Computed values

[DFT-PBEsol] Sc5Hf3N8 (R-3m), C substituting for N (next to 2 Hf and 4 Sc), 1 in 16: substitution energy = 2.5 eV
[HISS] Hf3Ti4N7 (R-3m), C substituting for N (site 1 of 4), 14.3% C: density of states within about 0.4 eV of the Fermi level = 0.269 states/eV per atom
[MACE-MPA-0+D3(BJ) (machine-learned potential)] Rb3AuSn4 (Pmmn): volume = 38 Å³ per atom
[r2SCAN+D3(BJ)] SbVO4 (I4_1md), neutral vanadium monovacancy, 24 atoms/cell: theoretical widest gap near the Fermi level = 0.301 eV, theoretical gap between filled and empty levels = 0.195 eV
[DFT-HSE06] Li2MnSnSe4 (I-4), neutral Se interstitial, 32 atoms/cell: theoretical widest gap near the Fermi level = 1.658 eV, theoretical gap between filled and empty levels = 1.658 eV, net spin moment of the cell = 0.000 μB, largest spin moment on one atom = 4.479 μB [expt.: undoped Li2MnSnSe4 (orthorhombic): band gap = 2.03 eV]
[DFT-r2SCAN] HfNi6Sn (P4/mmm), Bi substituting for Sn, 1 in 4 (remark: doubtful: the average over energy may be far from the value at the Fermi level itself, and can even change the other way): density of states within about 0.4 eV of the Fermi level = 0.472 states/eV per atom
[HISS] Cs2I3BrF2 (I4mm): mean electron mass = 0.44 electron masses
[DFT-HSE06] BaCdOPo (P6_3mc), neutral Po monovacancy, 32-atom supercell, elemental reference states (remark: doubtful: it includes the strain energy of another functional's geometry): defect formation energy = 2.1 eV
[optB88-vdW] PdNi2S4 (I4_1/amd), Zn substituting for Ni, 1 in every 8 substituted: density of states within about 0.4 eV of the Fermi level = 0.547 states/eV per atom
[DFT-r2SCAN] Ni3Fe (R-3m), (11-20) surface, 3.7 Å film: surface energy = 2.4 J/m²
[BEEF-vdW] TaPt8 (I4/mmm), (110) surface, 17.7 Å film: density of states within about 0.2 eV of the Fermi level = 0.962 states/eV per atom
[DFT-PBEsol] Au2AgZn (R-3m), (10-10)-oriented surface, film thickness 8.4 Å (remark: doubtful: the cells may differ in a second way, such as a distortion that only some of them made, so their differences needn't come from the stated change): work function = 4.7 eV